Simulation summary

r2SCAN run on La2NiIr2 (Immm) finished: K_0 = 117 GPa
r2SCAN run on YOsB2 (Pnma) finished: Re(ε) at 633 nm = 8.5, imaginary permittivity ε″ at 633 nm = 19